PBEsol on r²SCAN geometries run on TaN [P-62m], osmium diffusing by the vacancy mechanism, Ta sublattice, paired with V_Ta, rich limits at the elemental references or the onset of spontaneous vacancy formation, other compounds not considered (remark: the same calculation in r2SCAN missed its lab check; may not be converged with the cell's size; diffusion in real samples may be far faster) finished: activation energy of diffusion with equilibrium vacancies (Ta-rich) = 6.41 eV, activation energy of diffusion with equilibrium vacancies (N-rich) = 3.73 eV